Simulation summary

clean silicon (001) 2×1 surface under an equibiaxial in-plane strain of +1.5%, neutral Pb atom on Si's site, slab model with a 2.44 nm² lateral cell by r2SCAN+rVV10 -> mean length of the Pb atom's bonds to the host (in the ninth atomic layer) 2.59 Å